DFT results

Au impurity in the Σ5 (001) twist GB of bcc Mo, areal solute density 1/0.99 nm⁻² by PBEsol (remark: the same calculation in r2SCAN missed its lab check) -> min E_seg vs. substitutional solute in bulk Mo (E_seg < 0: segregation favored) -1.13 eV
Ar at the Mo(110)/TiN(001) coincidence interface, solute at the most compressed of the Mo sites, 0.84 nm² of interface per solute, matching 12:10 surface unit cells, rotated 26.2°, TiN at -1.9% and -4.1% strain by r2SCAN (remark: not checked against measurements; an idealized interface, with no sites tried inside the TiN) -> solute binding energy relative to a substitutional site in bulk Mo, negative if bound -1.09 eV